First-principles data

Task: estimate the r²SCAN result for Sn substituting for Mg in α-Mg₂C₃ (site fraction 1/12) (remark: doubtful: the result may have an error that comes from the set-up or the analysis).
Answer: average distance from the impurity site to the 5 nearest atoms 2.526 Å

Task: estimate the PBEsol+D3(BJ) result for Cd substituting for Ga in In5GaTeSe5 in P3m1 (1 in 4) (remark: doubtful: the moment doesn't fit the electron count, so bands are partly filled on this k-mesh).
Answer: theoretical gap between the highest occupied and lowest unoccupied levels 0.000 eV

Q: What does GGA-PBEsol give for a neutral Zr-site vacancy (next to 5 N and 1 O) in Zr₅N₅O₂ in C2/m (36-atom host supercell) (remark: doubtful: the average over energy may be far from the value at the Fermi level itself, and can even change the other way)?
A: The DOS within ~0.4 eV of E_F is 0.098 states/eV per atom.

Q: What does PET-OMat-S (machine-learned potential) give for La2Ni2Ga in Cmmm?
A: The Hill-averaged shear modulus G_H is 21.31 GPa, the Young's modulus (Voigt–Reuss–Hill average) is 57.47 GPa, the polycrystalline Poisson's ratio ν (Hill average) is 0.348, the longitudinal sound velocity v_l (polycrystalline) is 3.584 km s⁻¹, the shear sound speed (polycrystalline) is 1.730 km s⁻¹ and the θ_D from elastic constants is 207.6 K.

Q: What does r²SCAN give for V₃PdCu(1 1 0) in I4mm (8.5 Å thick)?
A: The DOS within ~0.2 eV of E_F is 0.944 states/eV per atom.

Q: What does HISS give for Mn substituting for Fe (next to 3 Co, 6 Fe and 3 Ni) in Fe₂Co₅Ni₃ in P3m1 (x_Mn = 25%)?
A: The DOS within ~0.4 eV of E_F is 0.267 states/eV per atom, the spin polarisation in the vicinity of the Fermi level is -26.89 %, the net μ_spin per cell is 36.22 μB and the highest spin moment of any atom is 3.705 μB.

Task: estimate the r²SCAN result for the neutral Li interstitial in Na₂NiH₄ in I4/mmm (35-atom host supercell).
Answer: largest host-atom relaxation distance 1.600 Å

Task: estimate the r2SCAN+rVV10 result for PbSe(10-10) in P6₃/mmc (3.6 Å thick).
Answer: surface energy γ 0.60 J m⁻²

Task: estimate the GGA-PBEsol result for Si substituting for In in InAsS in P2₁/m (site fraction 1/8).
Answer: a-axis lattice constant 3.954 Å, unit-cell parameter b 3.811 Å, c 8.373 Å, average distance from the impurity site to the 6 nearest atoms 2.549 Å and per-atom volume change ΔV/V_0 -0.974 %

Task: estimate the r²SCAN result for Se substituting for Te in ZnTe in P6₄22 (site fraction 1/12).
Answer: a-axis lattice constant 4.276 Å, c 9.662 Å, average distance from the impurity site to the 4 nearest atoms 2.549 Å and per-atom volume change ΔV/V_0 -1.755 %

Q: What does PBEsol+D3(BJ) give for I substituting for Te (site 2 of 4) in Sb₆S₂Te₇ in C2/m (site fraction 1/21)?
A: The theoretical gap between the highest occupied and lowest unoccupied levels is 0.000 eV.

Task: estimate the r2SCAN+SOC result for Ta₂C in P-31m.
Answer: DOS within ~0.2 eV of E_F 0.304 states/eV per atom